orthorhombic Mg4NbRh4Al [Cmmm] by r²SCAN → formation energy from the elements -0.63 eV per atom